At the DFT (r2SCAN) level, Li₄RhHfO₆ in #5 shows a volume of 9 Å³ per atom. According to DFT (r2SCAN), ordered Cu₄Te₀.₅S₂.₅ in #216 has a volume of 17 Å³ per atom.